Calculated properties

harmonic transition-state theory on optB88-vdW//rev-vdW-DF2 gives the reaction SiHN(CH₃)₂* → N(CH₃)₂* + SiH* on Si-terminated IrSi(011) (axes b < a < c) (remark: the same calculation in rev-vdW-DF2 missed its lab check on barriers) a log10(k1/s⁻¹), forward step, T = 200 °C of 5.8, a log10(k1/s⁻¹), forward step, T = 300 °C of 7.2, a log10(k1/s⁻¹), forward step, T = 400 °C of 8.2 and a log10 kb (s⁻¹ per site, unit coverages) at 300 °C of 10.9.
harmonic transition-state theory on r2SCAN+rVV10//rev-vdW-DF2 predicts that CH₃OH_ads → CH₃O_ads + H_ads on aluminum-terminated RuAl(100) (remark: the same calculation in rev-vdW-DF2 missed its lab check on barriers) has a log10(k1/s⁻¹), forward step, T = 200 °C of 10.3, a log10(k1/s⁻¹), forward step, T = 300 °C of 10.7, a log10(k1/s⁻¹), forward step, T = 400 °C of 11.0, a log10 kb (s⁻¹ per site, unit coverages) at 300 °C of 3.8 and a log10 of the fraction of gas-phase collisions with the surface that lead to reaction at 300 °C of 0.0.
harmonic transition-state theory on rev-vdW-DF2 predicts that *SiH(CH₃)₃ → *Si(CH₃)₃ + *H over Mo(110) (remark: this method missed its lab check on barriers; the path may rise further; it probably has a faster way to split; only an estimate, as no saddle converged) has a log10(k1/s⁻¹), forward step, T = 200 °C of 9.8, a log10(k1/s⁻¹), forward step, T = 300 °C of 10.1, a log10(k1/s⁻¹), forward step, T = 400 °C of 10.2, a log10 kb (s⁻¹ per site, unit coverages) at 300 °C of -1.6 and a log10 of the fraction of gas-phase collisions with the surface that lead to reaction at 300 °C of -2.1.
harmonic transition-state theory on RPBE//rev-vdW-DF2 gives the reaction CH3CH2CH3* → CH3CH2CH2* + H* on Ru(0001) (remark: the reactant is unbound in this method, so this means little) a log10(k1/s⁻¹), forward step, T = 200 °C of 3.5, a log10(k1/s⁻¹), forward step, T = 300 °C of 5.0 and a log10(k1/s⁻¹), forward step, T = 400 °C of 6.1.
harmonic transition-state theory on RPBE//rev-vdW-DF2 gives CH₃CH₂OH* → CH₃CHOH* + H* on Rh(111) precovered with 9.9 CO/nm² (A = 1.01 nm²) (remark: the barrier may be too high, as the path starts above the reactants' lowest state; the barrier may be too low, as DFT didn't follow the whole path; the reactant is unbound in this method, so this means little) a log10(k1/s⁻¹), forward step, T = 200 °C of 7.0, a log10(k1/s⁻¹), forward step, T = 300 °C of 8.0 and a log10(k1/s⁻¹), forward step, T = 400 °C of 8.7.
harmonic transition-state theory on RPBE//rev-vdW-DF2 gives the reaction Ru(Me-amd)* + H* → Ru* + HMe-amd* on Ru/Si-terminated CsCl-type RuSi(110) (HMe-amd: N,N'-dimethylacetamidine, Me-amd: N,N'-dimethylacetamidinate) (remark: only an estimate, as no saddle converged) a log10 of the forward reaction rate per site in s⁻¹ at unit coverages and 200 °C of -4.6, a log10 of the forward reaction rate per site in s⁻¹ at unit coverages and 300 °C of -1.8, a log10 of the forward reaction rate per site in s⁻¹ at unit coverages and 400 °C of 0.1 and a log10 kb (s⁻¹ per site, unit coverages) at 300 °C of 4.3.
harmonic transition-state theory on rev-vdW-DF2 gives the reaction AlH2* + CuI* → AlH2I* + Cu* on Cu(111) (remark: this method missed its lab check on barriers; close to its periodic image, so may depend on the cell's size; a lower minimum lies just before the saddle) a log10 of the forward reaction rate per site in s⁻¹ at unit coverages and 200 °C of 12.8, a log10 of the forward reaction rate per site in s⁻¹ at unit coverages and 300 °C of 12.7 and a log10 of the forward reaction rate per site in s⁻¹ at unit coverages and 400 °C of 12.6.
harmonic transition-state theory on optB88-vdW//rev-vdW-DF2 gives the reaction Ti(NH3)Cl4* → Ti(NH3)Cl3* + Cl* on N/Ti-terminated TiN(100) (remark: the same calculation in rev-vdW-DF2 missed its lab check on barriers) a log10(k1/s⁻¹), forward step, T = 200 °C of 2.3, a log10(k1/s⁻¹), forward step, T = 300 °C of 4.1 and a log10(k1/s⁻¹), forward step, T = 400 °C of 5.3.
harmonic transition-state theory on r2SCAN+rVV10//rev-vdW-DF2 gives the reaction NH₂* + O* → NH* + OH* on Si-terminated TaSi₂(101̄2) (remark: the same calculation in rev-vdW-DF2 missed its lab check on barriers; the surface itself rearranges; the barrier may be too low, as DFT didn't follow the whole path) a log10 of the forward reaction rate per site in s⁻¹ at unit coverages and 200 °C of 0.9, a log10 of the forward reaction rate per site in s⁻¹ at unit coverages and 300 °C of 2.9, a log10 of the forward reaction rate per site in s⁻¹ at unit coverages and 400 °C of 4.4 and a log10 kb (s⁻¹ per site, unit coverages) at 300 °C of 6.8.
harmonic transition-state theory on optB88-vdW//rev-vdW-DF2 gives *CHOH → *HCO + *H over Ir(111) (remark: the same calculation in rev-vdW-DF2 missed its lab check on barriers) a log10(k1/s⁻¹), forward step, T = 200 °C of 10.1, a log10(k1/s⁻¹), forward step, T = 300 °C of 10.6, a log10(k1/s⁻¹), forward step, T = 400 °C of 10.9 and a log10 kb (s⁻¹ per site, unit coverages) at 300 °C of 7.5.
harmonic transition-state theory on optB88-vdW//rev-vdW-DF2 predicts that the reaction Al(C2H5)3* + CuCl* → Al(C2H5)3Cl* + Cu* on Al-terminated θ-CuAl2(001) (remark: the same calculation in rev-vdW-DF2 missed its lab check on barriers; further bonds break past the saddle) has a log10 of the forward reaction rate per site in s⁻¹ at unit coverages and 200 °C of 6.9, a log10 of the forward reaction rate per site in s⁻¹ at unit coverages and 300 °C of 7.8 and a log10 of the forward reaction rate per site in s⁻¹ at unit coverages and 400 °C of 8.4.
harmonic transition-state theory on rev-vdW-DF2 predicts that the reaction Ti(CH3)Cl2* + AlH3Cl* → TiH(CH3)Cl2* + AlH2Cl* on Al-terminated γ-TiAl(110) (remark: this method missed its lab check on barriers; a bond is so stretched that an adsorbate may be little more than its pieces; no saddle, as the path falls straight to the products) has a log10 of the forward reaction rate per site in s⁻¹ at unit coverages and 200 °C of 12.6, a log10 of the forward reaction rate per site in s⁻¹ at unit coverages and 300 °C of 12.6, a log10 of the forward reaction rate per site in s⁻¹ at unit coverages and 400 °C of 12.6 and a log10 kb (s⁻¹ per site, unit coverages) at 300 °C of 10.7.
harmonic transition-state theory on r2SCAN+rVV10//rev-vdW-DF2 gives the reaction CH3N(CH2)CH2CN(CH3)CH3* + O* → CH3N(CH)CH2CN(CH3)CH3* + OH* on Ni(111) (remark: the same calculation in rev-vdW-DF2 missed its lab check on barriers) a log10 of the forward reaction rate per site in s⁻¹ at unit coverages and 200 °C of 1.7, a log10 of the forward reaction rate per site in s⁻¹ at unit coverages and 300 °C of 3.8, a log10 of the forward reaction rate per site in s⁻¹ at unit coverages and 400 °C of 5.3 and a log10 kb (s⁻¹ per site, unit coverages) at 300 °C of 3.8.
harmonic transition-state theory on RPBE//rev-vdW-DF2 gives the dissociation of adsorbed CHNH to adsorbed CH and NH on Si-terminated TiSi(210) (lattice constants b < c < a) a log10(k1/s⁻¹), forward step, T = 200 °C of 3.5, a log10(k1/s⁻¹), forward step, T = 300 °C of 5.3, a log10(k1/s⁻¹), forward step, T = 400 °C of 6.5 and a log10 kb (s⁻¹ per site, unit coverages) at 300 °C of -2.5.
harmonic transition-state theory on rev-vdW-DF2 predicts that SiH₃SiH* decomposition to SiH₃* + SiH* on an Ni-terminated δ-Ni₂Si(100) slab with axes labelled so that b < a < c (remark: this method missed its lab check on barriers) has a log10(k1/s⁻¹), forward step, T = 200 °C of 9.4, a log10(k1/s⁻¹), forward step, T = 300 °C of 9.9, a log10(k1/s⁻¹), forward step, T = 400 °C of 10.3 and a log10 kb (s⁻¹ per site, unit coverages) at 300 °C of 6.6.
harmonic transition-state theory on RPBE//rev-vdW-DF2 gives cyclo[CH₂CH₂CH₂CH₂CH₂]* + * → cyclo[CH₂CH₂CH₂CH₂CH]* + H* on RhAl(110) (Al/Rh-terminated) (remark: the reactant is unbound in this method, so this means little) a log10(k1/s⁻¹), forward step, T = 200 °C of 2.9, a log10(k1/s⁻¹), forward step, T = 300 °C of 4.7 and a log10(k1/s⁻¹), forward step, T = 400 °C of 5.9.
harmonic transition-state theory on r2SCAN+rVV10//rev-vdW-DF2 gives Al(CH₃CH(CH₂)CH₃)3F* + TiF₃* → Al(CH₃CH(CH₂)CH₃)2F* + Ti(CH₃CH(CH₂)CH₃)F₃* on the Al-terminated Al₃Ti(110) surface (remark: the same calculation in rev-vdW-DF2 missed its lab check on barriers; may include the slab's own magnetism; the barrier may be too low, as DFT didn't follow the whole path) a log10 of the forward reaction rate per site in s⁻¹ at unit coverages and 200 °C of 7.7, a log10 of the forward reaction rate per site in s⁻¹ at unit coverages and 300 °C of 8.5 and a log10 of the forward reaction rate per site in s⁻¹ at unit coverages and 400 °C of 9.1.
harmonic transition-state theory on rev-vdW-DF2 predicts that dissociation of adsorbed SiCl₂ into adsorbed SiCl and an adsorbed Cl atom on Si-terminated PtSi(011) (axes b < a < c) (remark: this method missed its lab check on barriers) has a log10(k1/s⁻¹), forward step, T = 200 °C of 9.0, a log10(k1/s⁻¹), forward step, T = 300 °C of 9.7, a log10(k1/s⁻¹), forward step, T = 400 °C of 10.1, a log10 kb (s⁻¹ per site, unit coverages) at 300 °C of 5.4 and a log10 of the fraction of gas-phase collisions with the surface that lead to reaction at 300 °C of 0.0.
harmonic transition-state theory on rev-vdW-DF2 gives the reaction BO* → B* + O* on Si-terminated CoSi2(111) (remark: this method missed its lab check on barriers; only an estimate, as no saddle converged) a log10(k1/s⁻¹), forward step, T = 200 °C of -8.5, a log10(k1/s⁻¹), forward step, T = 300 °C of -5.1, a log10(k1/s⁻¹), forward step, T = 400 °C of -2.7 and a log10 kb (s⁻¹ per site, unit coverages) at 300 °C of 9.6.
harmonic transition-state theory on optB88-vdW//rev-vdW-DF2 gives the reaction SiFCH3* → SiCH3* + F* on Si-terminated C54-TiSi2(111) (remark: the same calculation in rev-vdW-DF2 missed its lab check on barriers) a log10(k1/s⁻¹), forward step, T = 200 °C of 4.6, a log10(k1/s⁻¹), forward step, T = 300 °C of 6.0, a log10(k1/s⁻¹), forward step, T = 400 °C of 7.0 and a log10 kb (s⁻¹ per site, unit coverages) at 300 °C of 8.7.
harmonic transition-state theory on RPBE//rev-vdW-DF2 predicts that the elementary step CH₃C* → CH₂C* + H* on the Si-terminated (011) surface of MnP-type RhSi (axes b < a < c) has a log10(k1/s⁻¹), forward step, T = 200 °C of 5.9, a log10(k1/s⁻¹), forward step, T = 300 °C of 7.0, a log10(k1/s⁻¹), forward step, T = 400 °C of 7.9 and a log10 kb (s⁻¹ per site, unit coverages) at 300 °C of 6.1.
harmonic transition-state theory on optB88-vdW//rev-vdW-DF2 predicts that the reaction Ta(CH3)3Cl2* + AlH2* → Ta(CH3)3Cl* + AlH2Cl* on Al-terminated Al3Ta(110) (remark: the same calculation in rev-vdW-DF2 missed its lab check on barriers; an adsorbed state has a lower form, perhaps behind a barrier; the path may rise further; only an estimate, as no saddle converged) has a log10 of the forward reaction rate per site in s⁻¹ at unit coverages and 200 °C of 9.8, a log10 of the forward reaction rate per site in s⁻¹ at unit coverages and 300 °C of 10.0 and a log10 of the forward reaction rate per site in s⁻¹ at unit coverages and 400 °C of 10.1.
harmonic transition-state theory on optB88-vdW//rev-vdW-DF2 predicts that CCHCHC* dissociation to 2 CHC* on the Si termination of NbSi₂(101̄2) (remark: the same calculation in rev-vdW-DF2 missed its lab check on barriers) has a log10(k1/s⁻¹), forward step, T = 200 °C of -2.3, a log10(k1/s⁻¹), forward step, T = 300 °C of 0.5, a log10(k1/s⁻¹), forward step, T = 400 °C of 2.4 and a log10 kb (s⁻¹ per site, unit coverages) at 300 °C of -0.5.
harmonic transition-state theory on rev-vdW-DF2 predicts that the reaction iPr-amd* → CH3CH(CH3)NC(CH2)NCH(CH3)CH3* + H* on Ni/Si-terminated NiSi(111) (iPr-amd: N,N'-diisopropylacetamidinate) (remark: this method missed its lab check on barriers) has a log10(k1/s⁻¹), forward step, T = 200 °C of 0.5, a log10(k1/s⁻¹), forward step, T = 300 °C of 2.7, a log10(k1/s⁻¹), forward step, T = 400 °C of 4.3 and a log10 kb (s⁻¹ per site, unit coverages) at 300 °C of 3.1.
harmonic transition-state theory on r2SCAN+rVV10//rev-vdW-DF2 gives the dissociation of adsorbed CH₃NCH₂CHN(CH₂)CH₃ into adsorbed CH₃N(CH₂)CHCHNCH₃ and H on the Co/Si-terminated CoSi(100) surface (remark: the same calculation in rev-vdW-DF2 missed its lab check on barriers; the slab's lower magnetic state isn't used) a log10(k1/s⁻¹), forward step, T = 200 °C of 3.0, a log10(k1/s⁻¹), forward step, T = 300 °C of 4.8, a log10(k1/s⁻¹), forward step, T = 400 °C of 6.1 and a log10 kb (s⁻¹ per site, unit coverages) at 300 °C of 3.1.
harmonic transition-state theory on RPBE//rev-vdW-DF2 gives the dissociation of adsorbed CHCHCHC into adsorbed CCHCHC and H on the Al/Ni-terminated NiAl(110) surface a log10(k1/s⁻¹), forward step, T = 200 °C of 6.1, a log10(k1/s⁻¹), forward step, T = 300 °C of 7.4, a log10(k1/s⁻¹), forward step, T = 400 °C of 8.3 and a log10 kb (s⁻¹ per site, unit coverages) at 300 °C of 8.7.
harmonic transition-state theory on optB88-vdW//rev-vdW-DF2 predicts that the reaction cyclo[CH2CH2CH2CH2CH2]* → cyclo[CH2CH2CH2CH2CH]* + H* on Si-terminated ZrSi2(021) (axes c < a < b) (remark: the same calculation in rev-vdW-DF2 missed its lab check on barriers; the barrier may be too low, as DFT didn't follow the whole path) has a log10(k1/s⁻¹), forward step, T = 200 °C of 0.0, a log10(k1/s⁻¹), forward step, T = 300 °C of 2.0, a log10(k1/s⁻¹), forward step, T = 400 °C of 3.4, a log10 kb (s⁻¹ per site, unit coverages) at 300 °C of -3.8 and a log10 of the fraction of gas-phase collisions with the surface that lead to reaction at 300 °C of -9.7.
harmonic transition-state theory on r2SCAN+rVV10//rev-vdW-DF2 predicts that the reaction Ta(N(CH3)2)N* → TaN* + N(CH3)2* on N-terminated ε-TaN(10-11) (remark: the same calculation in rev-vdW-DF2 missed its lab check on barriers; may include the slab's own magnetism) has a log10(k1/s⁻¹), forward step, T = 200 °C of 5.5, a log10(k1/s⁻¹), forward step, T = 300 °C of 6.7, a log10(k1/s⁻¹), forward step, T = 400 °C of 7.5 and a log10 kb (s⁻¹ per site, unit coverages) at 300 °C of 9.0.
harmonic transition-state theory on rev-vdW-DF2 predicts that SiHI₃_ads → SiHI₂_ads + I_ads on silicon-terminated Mo₃Si(110) (remark: this method missed its lab check on barriers; it probably has a faster way to split) has a log10(k1/s⁻¹), forward step, T = 200 °C of 8.6, a log10(k1/s⁻¹), forward step, T = 300 °C of 9.3, a log10(k1/s⁻¹), forward step, T = 400 °C of 9.7, a log10 kb (s⁻¹ per site, unit coverages) at 300 °C of 5.1 and a log10 of the fraction of gas-phase collisions with the surface that lead to reaction at 300 °C of 0.0.
harmonic transition-state theory on rev-vdW-DF2 gives the reaction Si2H6* → 2 SiH3* on Si-terminated NiSi2(111) (remark: this method missed its lab check on barriers; a lower path, on which other bonds change too, may exist) a log10(k1/s⁻¹), forward step, T = 200 °C of 3.4, a log10(k1/s⁻¹), forward step, T = 300 °C of 4.8, a log10(k1/s⁻¹), forward step, T = 400 °C of 5.9, a log10 kb (s⁻¹ per site, unit coverages) at 300 °C of -4.1 and a log10 of the fraction of gas-phase collisions with the surface that lead to reaction at 300 °C of -7.5.
harmonic transition-state theory on r2SCAN+rVV10//rev-vdW-DF2 gives the reaction CH2OH* → HCHO* + H* on Sc/Si-terminated ScSi(010) (axes c < a < b) (remark: the same calculation in rev-vdW-DF2 missed its lab check on barriers) a log10(k1/s⁻¹), forward step, T = 200 °C of 5.9, a log10(k1/s⁻¹), forward step, T = 300 °C of 7.0, a log10(k1/s⁻¹), forward step, T = 400 °C of 7.8 and a log10 kb (s⁻¹ per site, unit coverages) at 300 °C of -0.3.
harmonic transition-state theory on optB88-vdW//rev-vdW-DF2 gives the reaction Co(Cp)* + H* → Co* + CpH* on Co(0001) (remark: the same calculation in rev-vdW-DF2 missed its lab check on barriers; only an estimate, as no saddle converged) a log10 of the forward reaction rate per site in s⁻¹ at unit coverages and 200 °C of -2.4, a log10 of the forward reaction rate per site in s⁻¹ at unit coverages and 300 °C of 0.1, a log10 of the forward reaction rate per site in s⁻¹ at unit coverages and 400 °C of 1.9 and a log10 kb (s⁻¹ per site, unit coverages) at 300 °C of 8.1.